AlB2N2P in Imm2, #44, (100) slab, 8.0 Å thick by PBE+D3 (remark: doubtful: it includes the strain energy of another functional's geometry) => surface energy σ 0.8 J/m^2
Sr2N in R-3m, #166, (11-20) slab, 5.7 Å thick by DFT-r2SCAN (remark: doubtful: it includes the strain energy of another functional's geometry) => surface energy σ 0.7 J/m^2
hexagonal close-packed Al, (10-11) slab, 10.9 Å thick by DFT-PBE (remark: doubtful: it includes the strain energy of another functional's geometry) => surface energy σ 0.9 J/m^2; vs experimental value: Al (fcc, Fm-3m): mean surface energy 1.169 J/m² (polycrystal, ultrasonic measurement)
Al4InP2As3 in R3m, #160, (11-20) slab, 8.0 Å thick by DFT-PBEsol => surface energy σ 0.7 J/m^2
cubic ScB12, (001) slab, 3.7 Å thick by optB88-vdW (remark: doubtful: it includes the strain energy of another functional's geometry) => surface energy σ 3.9 J/m^2
rhombohedral NbNaO3 in R3c, #161, (11-20) slab, 11.0 Å thick by DFT-PBEsol => surface energy σ 0.9 J/m^2
α-V2O5, (010) slab, 11.5 Å thick by PBE+U (remark: doubtful: it includes the strain energy of another functional's geometry) => surface energy σ 0.6 J/m^2
ordered Ge0.5Si0.5O2 in C2221, #20, (110) slab, 5.0 Å thick by DFT-PBE (remark: doubtful: it includes the strain energy of another functional's geometry) => surface energy σ 0.6 J/m^2
ordered In0.5Ga0.5Sb in P3m1, #156, (11-20) slab, 11.1 Å thick by SevenNet-l3i5 (machine-learned potential) => surface energy σ 0.3 J/m^2
ordered Zr0.5Ti0.5O2 in I41/a, #88, (001) slab, 10.4 Å thick by rigid-ion Morse (force field) (remark: doubtful: this method may have relaxed the cell to another structure than the given one) => surface energy σ 1.1 J/m^2
rutile SnO2, (110) slab, 16.8 Å thick by SCAN (remark: doubtful: it includes the strain energy of another functional's geometry) => surface energy σ 1.4 J/m^2
ordered Ga0.5Al0.5N in P4/mmm, #123, (110) slab, 12.4 Å thick by r²SCAN+SOC => surface energy σ 1.3 J/m^2
alpha-quartz SiO2 in P3221, (0001) surface, 9.1 Å film by PET-OMat-S (machine-learned potential) => surface energy σ 2.2 J/m^2; vs experimental value: SiO2 (quartz, P3121): mean surface energy 0.78 J/m² (powder)
WC-type NbN in P-6m2, (11-20) surface, 7.4 Å film by DFT-r2SCAN (remark: doubtful: it includes the strain energy of another functional's geometry) => surface energy σ 3.2 J/m^2
Li2MgTl in Fm-3m, (110) surface, 7.1 Å film by DFT-PBE (remark: doubtful: it includes the strain energy of another functional's geometry) => surface energy σ 0.6 J/m^2
Nb2LiO5 in Pmmn, #59, (010) slab, 6.1 Å thick by DFT-PBE (remark: doubtful: it includes the strain energy of another functional's geometry) => surface energy σ 0.6 J/m^2
TaNb3N4 in Imm2, (100) surface, 5.9 Å film by DFT-r2SCAN (remark: doubtful: it includes the strain energy of another functional's geometry) => surface energy σ 3.2 J/m^2
Al4SiO8 in C2/m, #12, (001) slab, 7.4 Å thick by DFT-PBEsol => surface energy σ 1.7 J/m^2
Pd2Pt in I4/mmm, #139, (001) slab, 17.8 Å thick by PW91 (remark: doubtful: it includes the strain energy of another functional's geometry) => surface energy σ 1.5 J/m^2
NbAlO4 in Cmmm, #65, (010) slab, 6.5 Å thick by DFT (LDA) => surface energy σ 0.6 J/m^2
Cu3Ni2 in Immm, #71, (001) slab, 6.3 Å thick by DFT-PBEsol (remark: doubtful: it includes the strain energy of another functional's geometry) => surface energy σ 3.1 J/m^2
AlAgRhRu in F-43m, #216, (110) slab, 8.7 Å thick by PW91 (remark: doubtful: it includes the strain energy of another functional's geometry) => surface energy σ 1.5 J/m^2
InCuAg2 in I-4m2, #119, (100) slab, 4.0 Å thick by PET-OMAD-S (machine-learned potential) => surface energy σ 1.1 J/m^2
rocksalt YSb in Fm-3m, #225, (110) slab, 10.8 Å thick by PET-OMat-S (machine-learned potential) => surface energy σ 1.0 J/m^2
TiGeSi in F222, (110) surface, 8.5 Å film by DFT-PBE => surface energy σ 1.8 J/m^2
D011 Al3Ni, (010) slab, 11.1 Å thick by DFT-PBEsol (remark: doubtful: it includes the strain energy of another functional's geometry) => surface energy σ 1.7 J/m^2
ordered Cd0.5Zn0.5Se in P3m1, #156, (11-20) slab, 6.2 Å thick by DFT (LDA) => surface energy σ 0.4 J/m^2
Sn2Zn2Ba in P4/nmm, #129, (100) slab, 9.5 Å thick by DFT-PBEsol => surface energy σ 0.7 J/m^2
AlSc3Y2N6 in C2/m, #12, (010) slab, 14.6 Å thick by DFT (LDA) (remark: doubtful: it includes the strain energy of another functional's geometry) => surface energy σ 2.7 J/m^2
Cu4Au in R-3m, #166, (10-11) slab, 9.2 Å thick by MACE-MPA-0 (machine-learned potential) => surface energy σ 1.0 J/m^2; vs experimental value: Cu0.8Au0.2 (alloy): mean surface energy 1.16 J/m² (1123 K)
chalcopyrite InCuSe2, (110) slab, 6.1 Å thick by DFT-PBEsol => surface energy σ 0.4 J/m^2
WGeSi in Cmcm, #63, (001) slab, 4.6 Å thick by PET-OMat-S (machine-learned potential) => surface energy σ 1.6 J/m^2